Simulation summary

compound & symmetry & theory & result \\
\hline
trigonal strontium hydroxide (Sr(OH)2) & P-3m1, trigonal & optB86b-vdW & calculated band gap 3.85 eV \\
hexagonal InPt2Sb & P-6m2, hexagonal & phonons alone in PBEsol, at 300 K & mean free path of electrons at 300 K 11.5 nm \\
rhombohedral IMg2Sb & R-3m, rhombohedral & r2SCAN+rVV10 & density-of-states mass of the electrons 0.51 mₑ; electron mass in the lightest direction 0.23 mₑ; electron mass in the heaviest direction 0.26 mₑ; electrons' distance to the next band at their edge 2.14 eV; density-of-states mass of the holes 1.66 mₑ; hole mass in the lightest direction 0.35 mₑ \\
hexagonal lithium orthoniobate (Li3NbO4) & P6_3mc, hexagonal & r2SCAN & electronic permittivity 3.04; lowest optical vibration at Γ 107 cm⁻¹; highest vibration at Γ, with the longitudinal shift 859 cm⁻¹ \\